Boltzmann transport at a constant relaxation time (r2SCAN's bands fitted to HSE06's, with spin-orbit coupling) gives Ca<sub>3</sub>N<sub>3</sub>NbO (R3m, no. 160) (temperature: 600, bands: hse06, doping: 21) a thermoelectric power for 10²¹ electrons/cm³ at 600 K assuming a constant relaxation time of -140 μV/K, a m*<sub>cond</sub> (n-type, n = 10²¹ cm⁻³, T = 600 K) of 0.98 m0, a Fermi surface complexity factor at an electron concentration of 10²¹ cm⁻³ and 600 K of 4.8, a power factor S²σ at optimal electron doping at 600 K for a relaxation time of 10 fs of 56.6 μW/(cm K²), a doping-optimised n-type power factor along the most favourable axis at 600 K for a 10 fs scattering time of 65.1 μW/(cm K²) and a thermoelectric power factor (PF) anisotropy ratio, best/worst axis, with electron doping optimized for the best axis (T = 600 K) of 1.6.

Boltzmann transport at a constant relaxation time (r2SCAN's bands fitted to HSE06's, with spin-orbit coupling) predicts that CaH<sub>4</sub>Rb<sub>2</sub> (I4/mmm, no. 139) (temperature: 600, bands: hse06, doping: 21) has a thermoelectric power for 10²¹ electrons/cm³ at 600 K assuming a constant relaxation time of -91 μV/K, a m*<sub>cond</sub> (n-type, n = 10²¹ cm⁻³, T = 600 K) of 0.84 m0, a Fermi surface complexity factor at an electron concentration of 10²¹ cm⁻³ and 600 K of 2.6, a power factor S²σ at optimal electron doping at 600 K for a relaxation time of 10 fs of 33.6 μW/(cm K²), a doping-optimised n-type power factor along the most favourable axis at 600 K for a 10 fs scattering time of 49.6 μW/(cm K²) and a thermoelectric power factor (PF) anisotropy ratio, best/worst axis, with electron doping optimized for the best axis (T = 600 K) of 32.7.

a constant relaxation time in r2SCAN with spin-orbit coupling predicts that Cl<sub>6</sub>KNb (F-43m, no. 216) (temperature: 600, doping: 21) has a thermoelectric power for 10²¹ electrons/cm³ at 600 K assuming a constant relaxation time of -188 μV/K and a thermopower at 600 K for hole doping of 10²¹ cm⁻³ within the constant scattering time approximation of 194 μV/K.

a constant relaxation time in r2SCAN with spin-orbit coupling gives orthorhombic FeSe<sub>2</sub> (temperature: 600, doping: 21) a thermoelectric power for 10²¹ electrons/cm³ at 600 K assuming a constant relaxation time of -209 μV/K and a thermopower at 600 K for hole doping of 10²¹ cm⁻³ within the constant scattering time approximation of 152 μV/K.

a constant relaxation time in r2SCAN with spin-orbit coupling gives Ag<sub>3</sub>Se<sub>4</sub>TiTl (P-43m, no. 215) a thermoelectric power for 10²¹ electrons/cm³ at 600 K assuming a constant relaxation time of -118 μV/K and a thermopower at 600 K for hole doping of 10²¹ cm⁻³ within the constant scattering time approximation of 112 μV/K.

a constant relaxation time in r2SCAN with spin-orbit coupling gives HfS2 (R-3m) (temperature: 600, doping: 21) a thermoelectric power for 10²¹ electrons/cm³ at 600 K assuming a constant relaxation time of -91 μV/K and a thermopower at 600 K for hole doping of 10²¹ cm⁻³ within the constant scattering time approximation of 107 μV/K.